When Al₂S₂Te (space group I4₁md) is calculated with WC, the formation energy is -0.9 eV/atom.

When Lu₆In₂O (space group Fm-3m) is calculated with vdW-DF2, the formation energy is -0.8 eV/atom.

We ran MACE-MPA-0+D3(BJ) (machine-learned potential) on La2AlInO6 (space group P21/c) and found that its formation energy is -3.1 eV/atom.

We ran TM on hR24-tungsten triboride and found that its formation energy is -0.3 eV/atom.

We ran optPBE-vdW on Mg₂Ir₃Sb (space group P-3m1) and found that its formation energy is -0.3 eV/atom.

We ran WC on Pb2CdSn2S5 (space group R-3m) and found that its formation energy is -0.6 eV/atom.

We ran OFR2 on Al7Sb (space group P-6m2) and found that its formation energy is 0.2 eV/atom.

We ran r2SCAN on CaPdCu (space group Imma) and found that its formation energy is -0.5 eV/atom.

We ran MACE-MPA-0 (machine-learned potential) on TlGa₃Al₂P₆ (space group P3m1) and found that its formation energy is -0.4 eV/atom.

We ran GAM on Ca₂P (space group I4₁/amd) and found that its formation energy is -0.4 eV/atom.

We ran r2SCAN on Hf₂CoCu (space group Fm-3m) and found that its formation energy is -0.2 eV/atom.

We ran PBEsol on Ba₂SrAu (space group Amm2) and found that its formation energy is -0.3 eV/atom.